Calculated properties

Q: What does DFT (r2SCAN) give for TiNbMoAl (space group P4mm) (+5.4% shear strain between [001] and [110])?
A: The DOS within ~0.2 eV of EF is 0.450 states/eV per atom, the Fermi-surface average of vF is 3.012 10⁵ m/s, the ΔE vs. the undeformed cell is 11.64 meV atom⁻¹ and the shearing stress is 4.183 GPa.

Task: estimate the DFT (LDA) result for BiGa2In2P3 (space group R3m).
Answer: DOS within ~0.2 eV of EF 0.078 states/eV per atom

Q: What does SOGGA11 give for Ag2BaRh (space group R3m)?
A: The DOS within ~0.2 eV of EF is 0.416 states/eV per atom and the Fermi-surface average of vF is 6.708 10⁵ m/s.

Q: What does DFT (LDA) give for Se4Te2Zr3 (space group P-3m1)?
A: The DOS within ~0.2 eV of EF is 0.233 states/eV per atom.

Q: What does DFT (LDA) give for In3Zr (space group I4/mmm) (+1.2% biaxial strain in the (001) plane)?
A: The DOS within ~0.2 eV of EF is 0.372 states/eV per atom, the Fermi-surface average of vF is 6.015 10⁵ m/s, the ΔE vs. the undeformed cell is 3.457 meV atom⁻¹ and the average of the two in-plane principal stresses (tension taken as positive) is 2.405 GPa.

Task: estimate the HISS result for Ti4AuGaC2 (space group P-6m2) (remark: doubtful: the average over energy may be far from the value at the Fermi level itself, and can even change the other way).
Answer: DOS within ~0.2 eV of EF 0.453 states/eV per atom

Q: What does hybrid DFT (HSE06) give for Hf2MnRh (space group P4/mmm) (+0.8% uniaxial strain along [110])?
A: The DOS within ~0.2 eV of EF is 0.221 states/eV per atom, the Fermi-surface average of vF is 4.703 10⁵ m/s, the ΔE vs. the undeformed cell is 0.791 meV atom⁻¹ and the uniaxial stress (tension positive) is 1.950 GPa.

Task: estimate the DFT (LDA) result for Al6AuZn2 (space group P-62m) (on the lattice of NiZn2Al6).
Answer: DOS within ~0.2 eV of EF 0.253 states/eV per atom